melt-quenched amorphous InGaZnO4 (quench rate 3 K/ps), O atom (bonded to 1 In and 2 Ga; 2.88 Å from the defect) at an O vacancy holding one H (charge -1; as H on metal; the missing O was bonded to 2 In and 1 Ga; nearest metals Ga at 1.7 Å, In at 1.8 Å, In at 2.2 Å, Ga at 3.3 Å and Zn at 3.5 Å) by DFT-r2SCAN (remark: such values missed their lab check; a learned potential made the glass; it may ionize in a larger cell; metals trap two of the electrons, and in HSE06 such forms are almost never as stable as charge +1) => ¹⁷O QCC (C_Q) 4.50 MHz, EFG asymmetry parameter η 0.51
amorphous In-Ga-Zn oxide (In:Ga:Zn = 5:1:6), O atom (bonded to 1 In and 3 Zn; 2.57 Å from the defect) at interstitial H (charge -1; as H on metal; nearest metals In at 1.9 Å, In at 1.9 Å, In at 2.8 Å, Zn at 3.0 Å and Zn at 3.2 Å) by LAK on r²SCAN geometries (remark: such values missed their lab check; a learned potential made the glass; usually not the lowest form at this charge) => ¹⁷O QCC (C_Q) 1.90 MHz
amorphous In-Ga-Zn-O (In:Ga:Zn = 4:1:1), O atom (bonded to 3 In and 1 Ga; 3.00 Å from the defect) at an O vacancy (charge 0; the missing O was bonded to 2 In and 2 Ga; nearest metals Ga at 1.5 Å, Ga at 1.7 Å, In at 2.3 Å, In at 2.4 Å and Ga at 3.4 Å) by DFT-r2SCAN (remark: such values missed their lab check; a learned potential made the glass; the structure isn't a minimum in HSE06) => ¹⁷O QCC (C_Q) 2.18 MHz, EFG asymmetry parameter η 0.44
amorphous In-Ga-Zn oxide (In:Ga:Zn = 1:4:1), O atom (bonded to 2 Ga and 1 Zn; 3.96 Å from the defect) at interstitial H (charge -1; as H on metal; nearest metals Ga at 1.6 Å, Ga at 2.5 Å, In at 2.7 Å, Ga at 2.9 Å and Ga at 3.4 Å) by DFT-r2SCAN (remark: such values missed their lab check; a learned potential made the glass; usually not the lowest form at this charge) => ¹⁷O QCC (C_Q) 4.72 MHz, EFG asymmetry parameter η 0.46
amorphous In-Ga-Zn-O (In:Ga:Zn = 3:2:1), O atom (bonded to 1 In, 1 Ga and 2 Zn at 2.04 to 2.24 Å), defect-free, melt-quenched sample 2 by LAK on r²SCAN geometries (remark: such values missed their lab check; a learned potential made the glass) => ¹⁷O QCC (C_Q) -1.08 MHz
a-In-Zn-O (cation ratio In:Zn = 2:1), O atom (bonded to 3 In and 1 Zn; 3.86 Å from the defect) at an O vacancy holding one H (charge -1; as H on metal; the missing O was bonded to 3 In and 1 Zn; nearest metals Zn at 1.8 Å, In at 1.8 Å, In at 2.2 Å, Zn at 2.9 Å and In at 3.2 Å) by HSE06 on r²SCAN geometries (remark: such values missed their lab check; a learned potential made the glass; it may ionize in a larger cell; metals trap two of the electrons, and in HSE06 such forms are almost never as stable as charge +1) => ¹⁷O QCC (C_Q) -1.14 MHz
amorphous In-Ga-Zn-O (In:Ga:Zn = 5:1:3), O atom (bonded to 1 In, 1 Ga and 1 Zn; 3.21 Å from the defect) at an O vacancy holding two H (charge +2; as one H on metal and a hydroxyl; the missing O was bonded to 3 In and 1 Ga; nearest metals Ga at 1.8 Å, In at 2.3 Å, In at 2.3 Å, In at 2.3 Å and In at 3.5 Å) by DFT-r2SCAN (remark: such values missed their lab check; a learned potential made the glass) => ¹⁷O QCC (C_Q) 4.95 MHz, EFG asymmetry parameter η 0.23
a-In-Ga-O (cation ratio In:Ga = 1:2), O atom (bonded to 3 Ga; 3.81 Å from the defect) (the lower in coupling of 2 such) at an O vacancy holding two H (charge 0; as two H on metals; the missing O was bonded to 4 Ga; nearest metals Ga at 1.6 Å, Ga at 2.1 Å, Ga at 2.3 Å, Ga at 2.3 Å and Ga at 3.2 Å) by LAK on r²SCAN geometries (remark: such values missed their lab check; a learned potential made the glass) => ¹⁷O QCC (C_Q) 5.15 MHz
amorphous In-Ga-Zn-O (In:Ga:Zn = 2:1:1), O atom (bonded to 3 In; 2.71 Å from the defect) at an O vacancy holding one H (charge -1; as H on metal; the missing O was bonded to 2 In and 2 Zn; nearest metals Zn at 1.5 Å, Zn at 2.1 Å, In at 2.5 Å, In at 2.5 Å and In at 2.9 Å) by DFT-r2SCAN (remark: such values missed their lab check; a learned potential made the glass; it may ionize in a larger cell; metals trap two of the electrons, and in HSE06 such forms are almost never as stable as charge +1; includes a lasting rearrangement of the glass) => ¹⁷O QCC (C_Q) 5.14 MHz, EFG asymmetry parameter η 0.70
a-In-Ga-O (cation ratio In:Ga = 2:1), O atom (bonded to 3 In and 1 Ga; 3.86 Å from the defect) (the lower in coupling of 2 such) at interstitial H (charge -1; as a hydroxyl; nearest metals Ga at 2.3 Å, In at 2.6 Å, Ga at 2.7 Å, In at 3.0 Å and Ga at 3.5 Å) by LAK on r²SCAN geometries (remark: such values missed their lab check; a learned potential made the glass; it may ionize in a larger cell; metals trap two of the electrons, and in HSE06 such forms are almost never as stable as charge +1; includes a lasting rearrangement of the glass) => ¹⁷O QCC (C_Q) -2.01 MHz
amorphous In-Ga-Zn-O (In:Ga:Zn = 3:1:2), O atom (bonded to 2 In and 1 Ga; 3.31 Å from the defect) at an O vacancy holding one H (charge +1; as H on metal; the missing O was bonded to 1 In and 3 Zn; nearest metals Zn at 2.0 Å, In at 2.1 Å, Zn at 2.4 Å, Zn at 2.5 Å and Zn at 3.4 Å) by LAK on r²SCAN geometries (remark: such values missed their lab check; a learned potential made the glass) => ¹⁷O QCC (C_Q) 4.42 MHz
amorphous In-Ga-Zn-O (In:Ga:Zn = 1:1:2), O atom (bonded to 1 In, 1 Ga and 2 Zn at 1.89 to 2.12 Å), defect-free, melt-quenched sample 6 by LAK on r²SCAN geometries (remark: such values missed their lab check; a learned potential made the glass; the sign means little, as η is near 1) => ¹⁷O QCC (C_Q) 2.59 MHz
a-Ga-Zn-O (cation ratio Ga:Zn = 1:1), O atom (bonded to 3 Ga; 2.84 Å from the defect) at an O vacancy holding two H (charge +2; as one H on metal and a hydroxyl; the missing O was bonded to 2 Ga and 1 Zn; nearest metals Ga at 1.7 Å, Ga at 2.1 Å, Zn at 2.2 Å, Zn at 3.3 Å and Zn at 3.5 Å) by DFT-r2SCAN (remark: such values missed their lab check; a learned potential made the glass) => ¹⁷O QCC (C_Q) 5.82 MHz, EFG asymmetry parameter η 0.16
a-In-Zn-O (cation ratio In:Zn = 1:2), O atom (bonded to 2 In and 2 Zn; 3.13 Å from the defect) at interstitial H (charge -1; as H on metal; nearest metals Zn at 1.6 Å, In at 1.9 Å, Zn at 2.7 Å, Zn at 2.8 Å and Zn at 2.8 Å) by DFT-r2SCAN (remark: such values missed their lab check; a learned potential made the glass; the structure isn't a minimum in HSE06; usually not the lowest form at this charge) => ¹⁷O QCC (C_Q) -3.07 MHz, EFG asymmetry parameter η 0.64
a-In-Ga-O (cation ratio In:Ga = 1:1), O atom (bonded to 1 In and 2 Ga at 1.85 to 2.11 Å), defect-free, melt-quenched sample 2 by r²SCAN with semicore states (remark: such values missed their lab check; a learned potential made the glass) => ¹⁷O QCC (C_Q) 4.87 MHz
amorphous-phase In2O3, O atom (bonded to 4 In at 2.14 to 2.23 Å) (the higher in coupling of 2 such), defect-free, melt-quenched sample 3 by HSE06 on r²SCAN geometries (remark: such values missed their lab check; a learned potential made the glass; the sign means little, as η is near 1) => ¹⁷O QCC (C_Q) 1.70 MHz